DFT results

We ran PBEsol + Boltzmann transport with a constant mean free path on Bi2Te3-type In2Te3 (at the r2SCAN equilibrium geometry) (remark: not checked against measurements; without dispersion, so weakly bound layers or chains may lie too far apart) and found that its three-axis average of the transverse orbital MR at a field-mean free path product of 100 T nm is 1.2 %, its three-axis average of the transverse orbital MR at a field-mean free path product of 1000 T nm is 60 %, its orbital LMR at B × MFP = 100 T nm (mean of three axes) is 0.43 % and its orbital LMR at B × MFP = 1000 T nm (mean of three axes) is 13 %. We ran HSE06 + Boltzmann transport with a constant mean free path on orthorhombic Sc2Pt [Pnma, no. 62] (r2SCAN-relaxed structure, b < a < c) (remark: not checked against measurements) and found that its three-axis average of the transverse orbital MR at a field-mean free path product of 100 T nm is 3.2 %, its three-axis average of the transverse orbital MR at a field-mean free path product of 1000 T nm is 77 %, its orbital LMR at B × MFP = 100 T nm (mean of three axes) is 1.5 % and its orbital LMR at B × MFP = 1000 T nm (mean of three axes) is 25 %. We ran HSE06 + Boltzmann transport with a constant mean free path on rhombohedral HgTaS2 [R-3m, no. 166] (at the r2SCAN equilibrium geometry) (remark: not checked against measurements; without dispersion, so weakly bound layers or chains may lie too far apart; the lattice has imaginary phonons at 295 K in one or more functionals) and found that its three-axis average of the transverse orbital MR at a field-mean free path product of 100 T nm is 0.54 %, its three-axis average of the transverse orbital MR at a field-mean free path product of 1000 T nm is 29 %, its orbital LMR at B × MFP = 100 T nm (mean of three axes) is 0.31 % and its orbital LMR at B × MFP = 1000 T nm (mean of three axes) is 17 %. When Ti2GaC MAX phase (at the r2SCAN equilibrium geometry) is calculated with r2SCAN + SOC + Boltzmann transport with a constant mean free path (remark: not checked against measurements), the three-axis average of the transverse orbital MR at a field-mean free path product of 100 T nm is 2.6 %, the three-axis average of the transverse orbital MR at a field-mean free path product of 1000 T nm is 77 %, the orbital LMR at B × MFP = 100 T nm (mean of three axes) is 0.51 % and the orbital LMR at B × MFP = 1000 T nm (mean of three axes) is 9.1 %. We ran r2SCAN + Boltzmann transport with a constant mean free path on W2OsB2 [Pnnm] (r2SCAN structure, axes c < a < b) (remark: not checked against measurements) and found that its three-axis average of the transverse orbital MR at a field-mean free path product of 100 T nm is 4.0 %, its three-axis average of the transverse orbital MR at a field-mean free path product of 1000 T nm is 74 %, its orbital LMR at B × MFP = 100 T nm (mean of three axes) is 2.3 % and its orbital LMR at B × MFP = 1000 T nm (mean of three axes) is 31 %. When hexagonal BaCuP [P63/mmc, no. 194] (at the r2SCAN equilibrium geometry) is calculated with PBEsol + Boltzmann transport with a constant mean free path (remark: not checked against measurements), the three-axis average of the transverse orbital MR at a field-mean free path product of 100 T nm is 1.4 %, the three-axis average of the transverse orbital MR at a field-mean free path product of 1000 T nm is 67 %, the orbital LMR at B × MFP = 100 T nm (mean of three axes) is 0.064 % and the orbital LMR at B × MFP = 1000 T nm (mean of three axes) is 1.5 %. We ran r2SCAN + Boltzmann transport with a constant mean free path on cubic YRh3C [Pm-3m, no. 221] (at the r2SCAN equilibrium geometry) (remark: not checked against measurements) and found that its three-axis average of the transverse orbital MR at a field-mean free path product of 100 T nm is 0.98 %, its three-axis average of the transverse orbital MR at a field-mean free path product of 1000 T nm is 54 %, its orbital LMR at B × MFP = 100 T nm (mean of three axes) is 0.11 % and its orbital LMR at B × MFP = 1000 T nm (mean of three axes) is 1.4 %. When base-centered orthorhombic (BCO) TiNi (r2SCAN-relaxed structure, a < c < b) is calculated with PBEsol + Boltzmann transport with a constant mean free path (remark: not checked against measurements), the three-axis average of the transverse orbital MR at a field-mean free path product of 100 T nm is 1.4 %, the three-axis average of the transverse orbital MR at a field-mean free path product of 1000 T nm is 40 %, the orbital LMR at B × MFP = 100 T nm (mean of three axes) is 0.60 % and the orbital LMR at B × MFP = 1000 T nm (mean of three axes) is 10 %. When Ba3Rh4Ge16 [I4/mmm] (r2SCAN structure) is calculated with PBEsol + Boltzmann transport with a constant mean free path (remark: not checked against measurements), the three-axis average of the transverse orbital MR at a field-mean free path product of 100 T nm is 8.4 %, the three-axis average of the transverse orbital MR at a field-mean free path product of 1000 T nm is 170 %, the orbital LMR at B × MFP = 100 T nm (mean of three axes) is 3.5 % and the orbital LMR at B × MFP = 1000 T nm (mean of three axes) is 39 %. We ran PBEsol + Boltzmann transport with a constant mean free path on MgZn2-type HfAl2 (at the r2SCAN equilibrium geometry) (remark: not checked against measurements) and found that its three-axis average of the transverse orbital MR at a field-mean free path product of 100 T nm is 7.1 %, its three-axis average of the transverse orbital MR at a field-mean free path product of 1000 T nm is 160 %, its orbital LMR at B × MFP = 100 T nm (mean of three axes) is 3.5 % and its orbital LMR at B × MFP = 1000 T nm (mean of three axes) is 36 %. When antifluorite Rh2P (at the r2SCAN equilibrium geometry) is calculated with r2SCAN + SOC + Boltzmann transport with a constant mean free path (remark: not checked against measurements), the three-axis average of the transverse orbital MR at a field-mean free path product of 100 T nm is 0.26 %, the three-axis average of the transverse orbital MR at a field-mean free path product of 1000 T nm is 13 %, the orbital LMR at B × MFP = 100 T nm (mean of three axes) is 0.060 % and the orbital LMR at B × MFP = 1000 T nm (mean of three axes) is 1.9 %. We ran HSE06 + Boltzmann transport with a constant mean free path on ZrIn3 [I4/mmm] (r2SCAN structure) (remark: not checked against measurements) and found that its three-axis average of the transverse orbital MR at a field-mean free path product of 100 T nm is 1.5 %, its three-axis average of the transverse orbital MR at a field-mean free path product of 1000 T nm is 46 %, its orbital LMR at B × MFP = 100 T nm (mean of three axes) is 0.96 % and its orbital LMR at B × MFP = 1000 T nm (mean of three axes) is 25 %. When hexagonal YHg3 [P63/mmc, no. 194] (at the r2SCAN equilibrium geometry) is calculated with LAK + Boltzmann transport with a constant mean free path (remark: not checked against measurements), the three-axis average of the transverse orbital MR at a field-mean free path product of 100 T nm is 2.4 %, the three-axis average of the transverse orbital MR at a field-mean free path product of 1000 T nm is 63 %, the orbital LMR at B × MFP = 100 T nm (mean of three axes) is 1.1 % and the orbital LMR at B × MFP = 1000 T nm (mean of three axes) is 20 %. When orthorhombic ScAlGe [Cmcm, no. 63] (r2SCAN-relaxed structure, a < c < b) is calculated with PBEsol + Boltzmann transport with a constant mean free path (remark: not checked against measurements), the three-axis average of the transverse orbital MR at a field-mean free path product of 100 T nm is 1.4 %, the three-axis average of the transverse orbital MR at a field-mean free path product of 1000 T nm is 37 %, the orbital LMR at B × MFP = 100 T nm (mean of three axes) is 0.53 % and the orbital LMR at B × MFP = 1000 T nm (mean of three axes) is 15 %. When hexagonal LaPd5 [P6/mmm, no. 191] (at the r2SCAN equilibrium geometry) is calculated with LAK + Boltzmann transport with a constant mean free path (remark: not checked against measurements), the three-axis average of the transverse orbital MR at a field-mean free path product of 100 T nm is 2.5 %, the three-axis average of the transverse orbital MR at a field-mean free path product of 1000 T nm is 52 %, the orbital LMR at B × MFP = 100 T nm (mean of three axes) is 1.5 % and the orbital LMR at B × MFP = 1000 T nm (mean of three axes) is 25 %. We ran HSE06 + Boltzmann transport with a constant mean free path on hexagonal LuCd2 [P6/mmm, no. 191] (at the r2SCAN equilibrium geometry) (remark: not checked against measurements; the lattice has imaginary phonons at 295 K in one or more functionals) and found that its three-axis average of the transverse orbital MR at a field-mean free path product of 100 T nm is 0.74 %, its three-axis average of the transverse orbital MR at a field-mean free path product of 1000 T nm is 22 %, its orbital LMR at B × MFP = 100 T nm (mean of three axes) is 0.27 % and its orbital LMR at B × MFP = 1000 T nm (mean of three axes) is 8.4 %.